crystal	system	method	result
gaseous Rh(cyclo[C(CHCH3)CHCHCHCH])(CO)2	-	ωB97X-D3(BJ)	μ_tot 2.26 D
gaseous RuH(iPr-amd)(CO)2	name: dicarbonyl(N,N'-diisopropylacetamidinato)hydridoruthenium	ωB97M-V without VV10//ωB97X-D3(BJ)	μ_tot 3.85 D
gaseous Eu(diglyme)(hfac)3	from the crystal with space group P21/c, 4 formula units per primitive cell, an ordered model of a disordered crystal	rev-vdW-DF2	total dipole moment μ_tot 8.66 D; mean bond length ⟨d(Eu–O)⟩ 2.444 Å
gaseous Ti(CH3)2I2	-	ωB97X-D3(BJ)	μ_tot 2.05 D
gaseous Ga(SiCl3)F2	-	ωB97X-D3(BJ)	μ_tot 2.30 D
gaseous Co(MeCp)(C4H6)	name: (butadiene)(methylcyclopentadienyl)cobalt	ωB97M-V without VV10//ωB97X-D3(BJ)	μ_tot 1.03 D
gaseous Hf(Si(CH3)(OSiH3)2)(CH3O)(MeCp)2	-	ωB97X-D3(BJ)	μ_tot 3.95 D
gaseous W(CH3)3Cl3	-	ωB97X-D3(BJ)	μ_tot 2.70 D